Simulation summary

ZrHfGe$_{2}$O$_{8}$ [P2], -0.5% biaxial strain parallel to (100) by PET-MAD-S 1.6 (machine-learned potential) → E(ε) − E(0) 0.401 meV atom⁻¹, direction-averaged in-plane stress σ$_{ip}$ (positive for tension) -1.084 GPa
GeSi$_{3}$O$_{8}$ [P3], (0001) biaxial strain, ε$_{∥}$ = +2.4%, ε$_{⊥}$ = 0 by rigid-ion Morse (force field) (remark: doubtful) → E(ε) − E(0) 9.643 meV atom⁻¹, direction-averaged in-plane stress σ$_{ip}$ (positive for tension) 4.070 GPa
tetragonal Sr3TiMoO7 [I4mm], uniaxially strained by +1.6% along [100] by PET-OMat-S (machine-learned potential) → E(ε) − E(0) 1.596 meV atom⁻¹, uniaxial stress (+ tensile, − compressive) 2.153 GPa
TaNb5AsP5 [Cm], +1.5% biaxial strain in the (010) plane by PBEsol → E(ε) − E(0) 6.901 meV atom⁻¹, direction-averaged in-plane stress σ$_{ip}$ (positive for tension) 4.706 GPa